Simulation summary

At the scalar-relativistic r2SCAN level, a pair of neutral Ca and Se atoms in vacuum (lab energies for Ca on stationary Se, classical scattering off the repulsive wall of the lowest electronic state found) (remark: not checked against measurements) shows a S<sub>n</sub>(E = 151 eV) of 271 eV Å², a S<sub>n</sub>(E = 452 eV) of 480 eV Å², a S<sub>n</sub>(E = 1508 eV) of 777 eV Å² and a S<sub>n</sub>(E = 4523 eV) of 1150 eV Å².
According to scalar-relativistic r2SCAN, an isolated pair of neutral As and Se atoms (lowest electronic state found, classical scattering by the repulsive part of the potential, Se striking As at rest, by laboratory energy) (remark: not checked against measurements) has a S<sub>n</sub>(E = 205 eV) of 416 eV Å², a S<sub>n</sub>(E = 616 eV) of 769 eV Å², a S<sub>n</sub>(E = 2054 eV) of 1430 eV Å² and a S<sub>n</sub>(E = 6162 eV) of 2230 eV Å².
According to scalar-relativistic r2SCAN, a pair of neutral Mg and Co atoms in vacuum (lab energies for Co on stationary Mg, classical scattering off the repulsive wall of the lowest electronic state found) (remark: not checked against measurements) has a S<sub>n</sub>(E = 342 eV) of 393 eV Å², a S<sub>n</sub>(E = 1027 eV) of 691 eV Å², a S<sub>n</sub>(E = 3425 eV) of 1080 eV Å² and a S<sub>n</sub>(E = 10274 eV) of 1490 eV Å².
At the scalar-relativistic r2SCAN level, an isolated pair of neutral Se and Te atoms (lowest electronic state found, classical scattering by the repulsive part of the potential, Te striking Se at rest, by laboratory energy) (remark: not checked against measurements) shows a S<sub>n</sub>(E = 262 eV) of 621 eV Å², a S<sub>n</sub>(E = 785 eV) of 1170 eV Å², a S<sub>n</sub>(E = 2616 eV) of 2170 eV Å² and a S<sub>n</sub>(E = 7847 eV) of 3390 eV Å².
According to scalar-relativistic r2SCAN, a pair of neutral Kr and Pt atoms in vacuum (lab energies for Kr on stationary Pt, classical scattering off the repulsive wall of the lowest electronic state found) (remark: not checked against measurements) has a S<sub>n</sub>(E = 143 eV) of 298 eV Å², a S<sub>n</sub>(E = 429 eV) of 588 eV Å², a S<sub>n</sub>(E = 1430 eV) of 1130 eV Å² and a S<sub>n</sub>(E = 4289 eV) of 1870 eV Å².
According to scalar-relativistic r2SCAN, a pair of neutral N and Si atoms in vacuum (lab energies for N on stationary Si, classical scattering off the repulsive wall of the lowest electronic state found) (remark: not checked against measurements) has a S<sub>n</sub>(E = 150 eV) of 130 eV Å², a S<sub>n</sub>(E = 450 eV) of 196 eV Å² and a S<sub>n</sub>(E = 1499 eV) of 273 eV Å².
At the scalar-relativistic r2SCAN level, a pair of neutral F and Ru atoms in vacuum (lab energies for F on stationary Ru, classical scattering off the repulsive wall of the lowest electronic state found) (remark: not checked against measurements) shows a S<sub>n</sub>(E = 119 eV) of 86.0 eV Å², a S<sub>n</sub>(E = 356 eV) of 156 eV Å², a S<sub>n</sub>(E = 1188 eV) of 272 eV Å² and a S<sub>n</sub>(E = 3564 eV) of 378 eV Å².
At the scalar-relativistic r2SCAN level, a pair of neutral Mn and Kr atoms in vacuum (lab energies for Mn on stationary Kr, classical scattering off the repulsive wall of the lowest electronic state found) (remark: not checked against measurements) shows a S<sub>n</sub>(E = 166 eV) of 313 eV Å², a S<sub>n</sub>(E = 497 eV) of 574 eV Å², a S<sub>n</sub>(E = 1656 eV) of 1020 eV Å² and a S<sub>n</sub>(E = 4967 eV) of 1510 eV Å².
According to scalar-relativistic r2SCAN, an isolated pair of neutral Mn and Rb atoms (lowest electronic state found, classical scattering by the repulsive part of the potential, Mn striking Rb at rest, by laboratory energy) (remark: not checked against measurements) has a S<sub>n</sub>(E = 164 eV) of 306 eV Å², a S<sub>n</sub>(E = 493 eV) of 566 eV Å², a S<sub>n</sub>(E = 1643 eV) of 1020 eV Å² and a S<sub>n</sub>(E = 4928 eV) of 1530 eV Å².
According to scalar-relativistic r2SCAN, a pair of neutral He and As atoms in vacuum (lab energies for As on stationary He, classical scattering off the repulsive wall of the lowest electronic state found) (remark: not checked against measurements) has a S<sub>n</sub>(E = 1972 eV) of 260 eV Å², a S<sub>n</sub>(E = 5915 eV) of 375 eV Å², a S<sub>n</sub>(E = 19718 eV) of 468 eV Å² and a S<sub>n</sub>(E = 59155 eV) of 508 eV Å².
At the scalar-relativistic r2SCAN level, a pair of neutral Ar and Xe atoms in vacuum (lab energies for Xe on stationary Ar, classical scattering off the repulsive wall of the lowest electronic state found) (remark: this method missed its lab check on noble gases' repulsion below 80 eV) shows a S<sub>n</sub>(E = 429 eV) of 805 eV Å², a S<sub>n</sub>(E = 1286 eV) of 1380 eV Å², a S<sub>n</sub>(E = 4287 eV) of 2220 eV Å² and a S<sub>n</sub>(E = 12860 eV) of 3210 eV Å².
According to scalar-relativistic r2SCAN, an isolated pair of neutral Mo and Re atoms (lowest electronic state found, classical scattering by the repulsive part of the potential, Re striking Mo at rest, by laboratory energy) (remark: not checked against measurements) has a S<sub>n</sub>(E = 294 eV) of 617 eV Å², a S<sub>n</sub>(E = 882 eV) of 1270 eV Å², a S<sub>n</sub>(E = 2941 eV) of 2540 eV Å² and a S<sub>n</sub>(E = 8822 eV) of 4280 eV Å².